DFT results

Q: What does GGA-PBE give for BaSc2NbO6 (R32)?
A: The DOS within ~0.2 eV of EF is 0.499 states/eV per atom.